Crystal; Symmetry; System; Functional; Remark; Result
interstitial Co in a-C:H (36 at.% H); -; energetically preferred site of each cell, arithmetic mean over cells; HSE06 on r²SCAN geometries; "not checked against measurements; the glass is a bond-switching model; charge or spin leaves the guest in some cells"; charge-state transition level (+1/0) referenced to the VBM 1.04 eV
monoclinic HfO2; P21/c; (Ca(Hf) + Ta(Hf)) complex, ground-state configuration in each charge state; HSE; "the pair may not be bound; not checked against measurements"; "charge-state transition level (-2/-3) referenced to the VBM 5.65 eV; rate of change with pressure of E_T − E_V for the (-2/-3) level 26 meV/GPa; linear pressure coefficient of E_CBM − ε(-2/-3) -25 meV/GPa"
4H-SiC; -; (Mg(Si) + V(Si)) complex, kk configuration on Si sites, total magnetic moment 0 μ_B for q = 0 and 1 μ_B for q = -1, metastable configuration for q = -1; HSE; "the same atoms are lower as another defect; the spin is unsure; may be a broken-symmetry spin state"; "charge-state transition level (0/-1) referenced to the VBM 1.64 eV; charge-state transition level (0/-1) under the CBM 1.50 eV"
β-Si3N4; P63/m; Mg on Si's site next to Ti on Si's site, net spin 1 μB at charge -1 and 0 μB at charge -2; HSE; -; "charge-state transition level (-1/-2) referenced to the VBM 1.32 eV; charge-state transition level (-1/-2) under the CBM 4.45 eV"
stibnite Sb2S3; -; W(Sb), 4c Wyckoff site, 5 S neighbors, mean distance 2.70 Å; r²SCAN+rVV10 with HSE06 band edges; "spin-orbit coupling matters here, and is left out; less sure for a partly filled d or f shell"; "charge-state transition level (+3/+2) referenced to the VBM 0.75 eV; charge-state transition level (+3/+2) under the CBM 1.08 eV"
monoclinic Ga2O3; -; Sr(Ga), at the Ga site with 6 O neighbors (average distance 2.00 Å), spin moment 1 μB in the +2 charge state and 2 μB in the +1 charge state; HISS; "the same atoms are lower as another defect; the spin is unsure; may be a broken-symmetry spin state; this method missed its lab check"; "charge-state transition level (+2/+1) referenced to the VBM 0.69 eV; charge-state transition level (+2/+1) under the CBM 4.70 eV"
cubic Dy2O3; -; Ru on Dy's site, on the 8a site with 6 O neighbours at a mean 2.28 Å; DD-RSH-CAM; "not converged with the cell's size; less sure for a partly filled d or f shell; a charge may not be stable; the carriers may be the host's own; the host's gap may be too wide"; "charge-state transition level (+4/+3) referenced to the VBM 0.37 eV; charge-state transition level (+4/+3) under the CBM 6.35 eV; charge-state transition level (+3/+2) referenced to the VBM 0.57 eV; charge-state transition level (+3/+2) under the CBM 6.16 eV"
wurtzite BeO; P63mc; Pt on Be's site; G₀W₀@r²SCAN + r²SCAN relaxation energies; "spin-orbit coupling matters here, and is left out; less sure for a partly filled d or f shell; the host's gap may be too narrow; not converged with the cell's size; not checked against measurements"; charge-state transition level (-1/-2) referenced to the VBM 6.65 eV
HfZrO4; Pc; Mg on Hf's site next to a vacancy of O, on the O site with 2 Hf + 1 Zr neighbours at a mean 2.11 Å, net spin 1 μB at charge -1 and 0 μB at charge -2, in a metastable form at charge -2; r²SCAN; this method missed its lab check; "charge-state transition level (-1/-2) referenced to the VBM 4.01 eV; charge-state transition level (-1/-2) under the CBM 0.45 eV"
B-Nb2O5; C2/c; Er on Nb's site; HSE; "the host's gap is unsure; 4f levels left out"; "charge-state transition level (0/-2) referenced to the VBM 1.55 eV; charge-state transition level (0/-2) under the CBM 2.54 eV"
wurtzite AlN; P63mc; Sc on Al's site next to a vacancy of Al, net spin 3 μB at charge 0 and 2 μB at charge -1; r²SCAN; "the spin is unsure; this method missed its lab check"; "charge-state transition level (0/-1) referenced to the VBM 1.29 eV; charge-state transition level (0/-1) under the CBM 3.62 eV"
corundum (Al2O3); -; (Ca(Al) + Y(Al)) complex, ground-state configuration in each charge state; r²SCAN; not checked against measurements; "charge-state transition level (0/-1) referenced to the VBM 0.63 eV; rate of change with pressure of E_T − E_V for the (0/-1) level 4 meV/GPa; linear pressure coefficient of E_CBM − ε(0/-1) 45 meV/GPa"